Rb₂Pt(CN)₄(10-4) surface (P2₁/c) by r²SCAN+rVV10 → ionization energy 6.87 eV
Mg2Ni3O8 (C2/m), element: Ni by PBEsol+U+V (U and V by linear response) → highest PBEsol+U+V on-site magnetic moment 0.00 Bohr magnetons
Sc2HfO5 (Pnma) by HSE → theoretical direct band gap 5.02 eV, theoretical band gap including spin-orbit coupling 5.02 eV, mass density 5.97 g cm⁻³, formation energy ΔEcp relative to the most competing phases 141 meV/atom
PbGeS₂ (P2₁/c), neutral S vacancy, S-rich regime by r²SCAN → ΔEf 2.16 eV
AgCuCdSiTe₄ (I-4) by HSE → theoretical band-gap energy 1.17 eV
fresnoite (Ba₂TiSi₂O₈) by r²SCAN+U, at the ground state's structure → estimated depth of the Ce³⁺ 5d level below the conduction band edge 0.27 eV
CsGaS₂-mC16 (C2/c) by r²SCAN+rVV10 → modulus of elasticity in shear 9 GPa, elastic modulus (E) 23 GPa
two-layer pseudowollastonite (CaSiO₃), (10-1) face by r²SCAN → electron affinity χ from a semilocal functional 2.27 eV, ionisation potential from a semi-local functional 7.72 eV